Calculated properties

Task: estimate the LDA result for the titanium iron oxide TiFeO<sub>3</sub> (R-3c) (remark: not the ground state).
Answer: electronic density of states near the Fermi level (within about 0.2 eV) 0.949 states/eV per atom, spin polarisation of the electronic states near the Fermi level -66.08 % and highest spin moment of any atom 3.335 μ_B
Experimentally, TiFeO3 (ilmenite, R-3) has an ordered moment of 4 μB (for Fe).

Q: What does LDA give for the yttrium tungsten fluoride YWF<sub>6</sub> (Fm-3m) ((001) biaxial strain, ε = +1%)?
A: The electronic density of states near the Fermi level (within about 0.2 eV) is 1.646 states/eV per atom.

Q: What does r²SCAN give for MgLa2NbO6 (R-3) (remark: doubtful: a missing or small moment may come from starting with too little spin, or none)?
A: The electronic density of states near the Fermi level (within about 0.2 eV) is 0.444 states/eV per atom.

Q: What does WC give for Cu7Pb (I4/mmm)?
A: The electronic density of states near the Fermi level (within about 0.2 eV) is 0.312 states/eV per atom.

Q: What does HSE06 give for MnCoB2 (Pmc21) (at 2 GPa) (remark: doubtful: the cell isn't fully relaxed)?
A: The electronic density of states near the Fermi level (within about 0.2 eV) is 0.237 states/eV per atom, the spin polarisation of the electronic states near the Fermi level is -12.01 % and the highest spin moment of any atom is 3.380 μ_B.

Q: What does r²SCAN give for MgSn2HgTe4 (P2/m)?
A: The electronic density of states near the Fermi level (within about 0.2 eV) is 0.287 states/eV per atom.

Task: estimate the SCAN result for niggliite (PtSn) (shear strain of +3.6% between the [11-20] and [1-100] directions).
Answer: electronic density of states near the Fermi level (within about 0.2 eV) 0.344 states/eV per atom and mean Fermi velocity ⟨v<sub>F</sub>⟩ 10.31 10⁵ m/s

Q: What does PBEsol give for ordered Sn<sub>0.5</sub>Ge<sub>0.25</sub>Si<sub>0.25</sub> (R-3m) ((11-20) biaxial strain, ε = +2.4%)?
A: The electronic density of states near the Fermi level (within about 0.2 eV) is 0.162 states/eV per atom and the avg. in-plane stress (+ = tension) is 2.465 GPa.